First-principles data

| Crystal | Space group | Case | Method | Remark | Result |
|---|---|---|---|---|---|
| GaAlN2 | P3m1 | interstitial N | r2SCAN with HSE06 band edges | - | unpaired electrons (charge +2) 1; unpaired electrons (charge +1) 2; unpaired electrons (charge 0) 1; unpaired electrons (charge -1) 0.00 |
| Lu2Ge2O7 (lutetium pyrogermanate) | P-1 | Al_Ge center, site 2i at 0.3 0.33 0.73 | r2SCAN with HSE06 band edges | further charges may be stable | unpaired electrons (charge 0) 1; unpaired electrons (charge -1) 0.00 |
| HfI4 | C2/c | Al on Hf's site | r2SCAN+rVV10 with HSE06 band edges | - | unpaired electrons (charge +1) 0.00; unpaired electrons (charge 0) 1; unpaired electrons (charge -1) 0.00 |
| Ba2Si (dibarium silicide) | Pnma | vanadium replacing Ba, site 4c at 0.15 0.25 0.58 | r2SCAN with HSE06 band edges | - | unpaired electrons (charge +3) 0.00; unpaired electrons (charge +2) 1; unpaired electrons (charge +1) 2; unpaired electrons (charge 0) 3 |
| 2H-CuYO2 | - | C_O center | r2SCAN with HSE06 band edges | further charges may be stable | unpaired electrons (charge 0) 2; unpaired electrons (charge -1) 1; unpaired electrons (charge -2) 0.00 |
| Ca3AsCl3 | Pm-3m | S_Cl center | r2SCAN+rVV10 with HSE06 band edges | further charges may be stable | unpaired electrons (charge 0) 1; unpaired electrons (charge -1) 0.00 |
| Sr3P6O6N8 | P-3 | Vac_N center, site 6g at 0.03 0.33 0.39 | r2SCAN with HSE06 band edges | further charges may be stable | unpaired electrons (charge +1) 0.00; unpaired electrons (charge -1) 0.00; unpaired electrons (charge -2) 1; unpaired electrons (charge -3) 0.00 |
| alpha-silicon nitride | P31c | C_N center, site 2a at 0 0 0.29 | r2SCAN with HSE06 band edges | - | unpaired electrons (charge +1) 0.00; unpaired electrons (charge 0) 1; unpaired electrons (charge -1) 0.00 |
| rhombohedral molybdenum disulfide | - | Vac_S center, site 3a at 0 0 0.42 | r2SCAN+rVV10 with HSE06 band edges | - | unpaired electrons (charge 0) 0.00; unpaired electrons (charge -1) 1 |
| In2Ca3Si3O12 garnet | - | Ca_In center | r2SCAN with HSE06 band edges | - | unpaired electrons (charge +1) 0.00; unpaired electrons (charge 0) 1; unpaired electrons (charge -1) 0.00 |
| W2BaTeO9 | P21 | K_Ba center | r2SCAN with HSE06 band edges | - | unpaired electrons (charge +1) 0.00; unpaired electrons (charge 0) 1; unpaired electrons (charge -1) 0.00 |
| CaSc2O4 | Cmcm | interstitial O | r2SCAN with HSE06 band edges | - | unpaired electrons (charge +2) 0.00; unpaired electrons (charge +1) 1; unpaired electrons (charge 0) 0.00; unpaired electrons (charge -2) 0.00 |